{"formula": "(100) BaPdAlSi2 surface", "sg": "No. 119", "case": "6.4 Å thick layer", "xc": "v2-sregTM", "work function [eV]": 3.7}
{"formula": "Ga2Al3N4P", "sg": "No. 119", "case": "nitrogen-site silicon (next to 4 Al), 1 of 20 replaced", "xc": "DFT-r2SCAN", "substitution energy [eV]": 6.9}
{"formula": "Y4Ag3Zn", "sg": "No. 123", "case": "zinc-site gallium, 1 of 4 replaced", "xc": "r2SCAN+SOC", "remark": "doubtful: it includes the strain energy of another functional's geometry", "substitution energy [eV]": -0.6}
{"formula": "La3CdAlS7", "sg": "No. 173", "xc": "PBE0-1/3", "theoretical widest gap near the Fermi level [eV]": 4.557, "theoretical gap between filled and empty levels [eV]": 4.557}
{"formula": "CaPdBi", "case": "(100)-oriented slab, ~11 Å thick, indexed on the ordered crystal's axes", "xc": "DFT-PBEsol", "work function [eV]": 3.9}
{"formula": "(110) BaCaAu2 surface", "sg": "No. 123", "case": "10.6 Å thick layer", "xc": "DFT-r2SCAN", "theoretical band gap [eV]": 0.0}
{"formula": "Hf3ZrO8", "sg": "No. 121", "case": "zirconium-site bismuth, 1 of 5 replaced", "xc": "optB86b-vdW", "net spin moment of the cell [μB]": 0.989, "largest spin moment on one atom [μB]": 0.160}
{"formula": "Nb6CN2", "sg": "P312", "case": "O substituting for N (site 2 of 2), 1 in 6", "xc": "DFT-r2SCAN", "lattice constant a [Å]": 5.336, "lattice constant c [Å]": 4.971, "mean distance from the doped site to its 6 nearest neighbours [Å]": 2.197, "change in volume per atom [%]": 0.043}
{"formula": "CuAg2O", "sg": "No. 12", "xc": "DFT-r2SCAN", "formation energy [eV/atom]": -0.2}
{"formula": "La2Pt4Al3Si", "sg": "No. 115", "case": "neutral lanthanum monovacancy, 30-atom supercell", "xc": "DFT-r2SCAN", "density of states within about 0.4 eV of the Fermi level [states/eV per atom]": 0.547}
{"formula": "MgHgCu8P4", "sg": "No. 12", "xc": "DFT-PBEsol", "formation energy [eV/atom]": -0.1}
{"formula": "Y4CuZn2Ga", "sg": "R-3m", "case": "(11-20) surface, 12.4 Å film", "xc": "HSE03", "work function [eV]": 3.6}
{"formula": "Na2IrF6", "sg": "P-31m", "xc": "HISS", "theoretical gap between filled and empty levels [eV]": 3.272, "largest spin moment on one atom [μB]": 0.667}
{"formula": "Mg2HgZnTe4", "sg": "P3m1", "case": "(11-20) surface, 11.2 Å film", "xc": "DFT-PBEsol", "electron affinity [eV]": 3.9}
{"formula": "(110) inverse Heusler Fe2CoSi surface", "sg": "No. 216", "case": "5.9 Å thick layer", "xc": "r2SCAN+rVV10", "surface energy [J/m2]": 2.6}
{"formula": "Rh7Co2", "sg": "No. 162", "case": "neutral cobalt monovacancy, Rh-rich limit, 27-atom supercell", "xc": "PET-OMat-S (machine-learned potential)", "remark": "not the ground state", "formation energy [eV]": 1.9}